Simulation summary

With rev-vdW-DF2, we obtain for Al(CH3CH(CH2)CH3)2Cp adsorbed on Al/Ru-terminated RuAl(110) (remark: an adsorbate's ring lies on the surface, and has nearly left its metal) a shortest bond from adsorbate Al to surface Al of 2.63 Å, a shortest Al-Ru distance (adsorbate Al, surface Ru) of 2.66 Å, a shortest C-Ru distance (adsorbate C, surface Ru) of 2.23 Å, a shortest H-Ru distance (adsorbate H, surface Ru) of 1.95 Å, a max. Al-C bond length (adsorbate) of 2.06 Å and a C-H bond length of the adsorbed species of 1.16 Å.
Calculations on AlH2Cp adsorbed on Al-terminated Ni2Al3(10-11) with rev-vdW-DF2 (remark: an adsorbate's ring lies on the surface, and has nearly left its metal) yield a shortest bond from adsorbate Al to surface Al of 2.58 Å, a shortest Al-Ni distance (adsorbate Al, surface Ni) of 2.71 Å, a shortest C-Al distance (adsorbate C, surface Al) of 2.01 Å, a shortest H-Al distance (adsorbate H, surface Al) of 1.79 Å, a longest C-C bond length in the adsorbate of 1.56 Å and an Al-C bond length of the adsorbed species of 1.96 Å.
With rev-vdW-DF2, we obtain for AlH(CH₃)₂Cl/NiAl(100) (Al-terminated) (remark: a bond is so stretched that an adsorbate may be little more than its pieces; some starts fell apart, so it may be short-lived) a shortest bond from adsorbate Al to surface Al of 2.68 Å, a shortest C-Al distance (adsorbate C, surface Al) of 2.04 Å, a shortest Cl-Al distance (adsorbate Cl, surface Al) of 2.31 Å, a shortest H-Al distance (adsorbate H, surface Al) of 1.73 Å, an Al-C bond length of the adsorbed species of 1.97 Å and an Al-Cl bond length of the adsorbed species of 2.41 Å.
Calculations on AlH₃Br on Al-terminated D0₂₃-ZrAl₃(110) with rev-vdW-DF2 (remark: some starts fell apart, so it may be short-lived) yield a shortest bond from adsorbate Al to surface Al of 2.73 Å, a shortest Al-Zr distance (adsorbate Al, surface Zr) of 2.82 Å, a shortest Br-Al distance (adsorbate Br, surface Al) of 2.61 Å, a shortest H-Al distance (adsorbate H, surface Al) of 1.75 Å, an Al-Br bond length of the adsorbed species of 2.53 Å and a max. Al-H bond length (adsorbate) of 1.87 Å.